DFT results

1. magnesium zinc selenide MgZn2Se3 (space group #9): r2SCANh, of the electrons alone, at long wavelengths n_max − n_min 0.010, RI 2.307
2. strontium bismuth antimonide Sr5Bi2Sb2 (space group #64): r²SCAN shear modulus G 18 GPa, Young's modulus 46 GPa
3. Tc-Fe compound Tc3Fe13 (space group #38): r2SCAN+DMFT at 600 K with a fixed double counting relative change in ρ at one-tenth of the assumed scattering rate 12 %, DMFT power factor in the paramagnetic state at 600 K 0.1 μW/(cm K²), electronic contribution to the thermal conductivity of the paramagnetic phase at 600 K (DMFT) 22.3 W/(m K)
4. lanthanum yttrium manganese silicide LaYMn4Si4 (space group #123), (104) surface: r²SCAN surface energy γ 1.38 J/m^2
5. bismuth sulfide Bi2S3 (space group #62): r²SCAN high-frequency dielectric constant ε_∞ (r2SCAN) 12.80; vs lab value: electronic permittivity = 10.9 (orthorhombic)
6. scandium titanium nitride Sc2TiN3 (space group #164): r²SCAN total magnetic moment per atom 0.00 Bohr magnetons per atom
7. Na-Zn-Al compound NaZn2Al4 (space group #65), (001) surface: r²SCAN surface energy γ 0.80 J/m^2
8. rubidium dysprosium chloride RbDy2Cl7 (space group #62): HSE06 (remark: 4f levels left out) calculated band gap E_g 5.82 eV
9. thulium cadmium germanide Tm2CdGe2 (space group #127), (310) surface: r²SCAN surface energy γ 1.16 J/m^2
10. chalcopyrite CuGaTe2 (space group #122), temperature: 600, bands: hse06, carriers: holes, doping: 19: strained cells' levels (r2SCAN, without spin-orbit coupling) valence-band deformation potential 2.3 eV
11. chalcopyrite AgGaTe2: r2SCAN+rVV10 maximum electromechanical coupling coefficient k_t² 0.0 %, maximum longitudinal piezoelectric coefficient d_33 0.8 pC/N, piezoelectric coefficient e_33 along the direction of its maximum 0.04 C m⁻², largest thin-film transverse piezoelectric coefficient e31,f 0.09 C m⁻², maximum piezoelectric voltage constant g_33 7.4 mV m/N, maximum piezoelectric energy-harvesting FOM (e31,f)²/(ε_0ε_r) 0.1 GPa
12. zinc aluminum sulfide Zn3Al2S6 (space group #146): HSE06 calculated lowest direct bandgap 3.85 eV
13. Y4Zr3O12 (space group P1): HSE06 volume per atom 13.2 Å³ per atom
14. Fe4GeAs3 (space group R3), no spin: r²SCAN volume per atom 12.8 Å³ per atom
15. lanthanum magnesium manganese oxide La2MgMnO6 (space group #148), (10-14) surface: r2SCAN+U surface energy γ 1.33 J/m^2
16. Fe4Ni (space group Fmmm): r2SCAN, from the optical spectrum conduction-electron plasma energy 6.61 eV